First-principles data

| Compound | Space group | System | Functional | Remark | Result |
|---|---|---|---|---|---|
| Tc2Al | I4/mmm | - | GGA-PBEsol | - | density of states within about 0.4 eV of the Fermi energy 0.484 states/eV per atom |
| Ni3IrSi4 | Pm, #6 | Si_Ir⁰ defect, 32-atom cell | r²SCAN | - | density of states within about 0.4 eV of the Fermi energy 0.321 states/eV per atom |
| C54 titanium digermanide | Fddd, #70 | - | LDA | - | density of states within about 0.4 eV of the Fermi energy 0.362 states/eV per atom |
| tantalum disulphide (TaS2) | - | two-dimensional crystal, under +1% of biaxial strain in its plane | GGA-PBEsol | doubtful | density of states within about 0.4 eV of the Fermi energy 0.618 states/eV per atom |
| 1T'-molybdenum(IV) telluride | - | - | LDA | - | density of states within about 0.4 eV of the Fermi energy 0.376 states/eV per atom |
| WNbTe4 | P-6m2, #187 | - | GGA-PBE | doubtful: the average over energy may be far from the value at the Fermi level itself, and can even change the other way | density of states within about 0.4 eV of the Fermi energy 0.473 states/eV per atom |
| NiMoP | P-62m, #189 | S_P defect (3-fold site), 1 in 9 | r²SCAN | - | density of states within about 0.4 eV of the Fermi energy 0.653 states/eV per atom |
| SnInAg6 | P4/mmm, #123 | As_Sn defect, under +3% of biaxial strain in the (001) plane, 1 in 4 | LDA | doubtful | density of states within about 0.4 eV of the Fermi energy 0.270 states/eV per atom |
| ordered Ge0.5Si2Sn0.5C2 | Cm, #8 | V_C⁰ defect (site 2 of 4), 30-atom cell | PBE+D3(BJ) | - | density of states within about 0.4 eV of the Fermi energy 0.254 states/eV per atom |
| NaCl-type neodymium monosulfide | - | - | r²SCAN | - | density of states within about 0.4 eV of the Fermi energy 1.090 states/eV per atom; spin polarization P close to the Fermi level 73.09 %; largest on-site spin moment 3.261 μB |
| MoVS2Se2 | P3m1, #156 | Vac_V⁰ defect, 24-atom cell | LDA | - | density of states within about 0.4 eV of the Fermi energy 0.290 states/eV per atom; total magnetization of the cell 0.002 μB; largest on-site spin moment 0.001 μB |
| Nb2Si3C5 | Imm2, #44 | - | r²SCAN+D3(BJ)-ATM | - | density of states within about 0.4 eV of the Fermi energy 0.475 states/eV per atom |